## (100) triclinic KHSe₃ surface in P-1, 18.9 Å thick
BEEF-vdW results
ionization potential (IP): 5.01 eV